DFT results

- monoclinic K₂Tl₃AgBr₆ (C2/m, monoclinic): hybrid DFT (HSE06) calculated minimum direct energy gap 3.61 eV, calculated E_g (with SOC) 3.33 eV, calculated direct band gap with SOC 3.47 eV
- monoclinic C₁₃H₁₉NO₇ (P2₁, monoclinic): hybrid DFT (HSE06) calculated minimum direct energy gap 4.65 eV, calculated E_g (with SOC) 4.65 eV
- rhombohedral Bi₂PoSe₂ (R3m, rhombohedral): r2SCAN+rVV10 calculated minimum direct energy gap 0.52 eV, calculated E_g (with SOC) 0.00 eV
- triclinic C₁₈H₁₄ClN₃O₃ (P1̄, triclinic): hybrid DFT (HSE06) calculated minimum direct energy gap 4.18 eV, calculated E_g (with SOC) 4.18 eV